cubic perovskite SrSnO₃ / LAK (remark: doubtful) / hole effective mass (harmonic mean over directions): 1.065 mₑ
In4 S3 Se1 (space group Pm, no. 6) / PBEsol / hole effective mass (harmonic mean over directions): 0.302 mₑ